compound	space group	system	observed	functional	result
lanthanum stannate (La$_{2}$Sn$_{2}$O$_{7}$)	Fd$\bar{3}$m, cubic	applied [001]–[110] shear of +0.75%	unstrained La2Sn2O7 (pyrochlore, Fd-3m): band gap 4.3 eV	HSE06	calculated minimum direct band gap 4.483 eV; strain energy E$_{s}$ 0.205 meV per atom; τ 0.671 GPa
HgAl2O4	P-42m	-	-	PBEsol+SOC	calculated minimum direct band gap 1.501 eV
AsGa$_{3}$In$_{3}$P$_{5}$	P3m1, trigonal	-2% strain applied along the [1$\bar{1}$00] axis	-	PBEsol	calculated minimum direct band gap 0.516 eV
AlBaCuSeTe$_{2}$	Cmc2$_{1}$, orthorhombic	-	-	HSE06	calculated minimum direct band gap 0.835 eV
C$_{2}$H$_{2}$N$_{2}$S$_{2}$	Pbca, orthorhombic	at a pressure of 1.5 GPa	-	LDA	calculated minimum direct band gap 2.553 eV
Bi$_{2}$NiRuTi$_{2}$	I$\bar{4}$2d, tetragonal	(001) in-plane biaxial strain of +1.6%, no out-of-plane cell relaxation	-	PBE0-1/3	calculated minimum direct band gap 1.766 eV
Ba$_{3}$O$_{5}$Pb	P$\bar{4}$3m, cubic	-	-	MS2	calculated minimum direct band gap 0.885 eV
BeMnTe$_{2}$	I$\bar{4}$2d, tetragonal	-	-	RS-DDH	calculated minimum direct band gap 2.805 eV; highest spin moment of any atom 4.399 Bohr magnetons; median optical transition energy 5.787 eV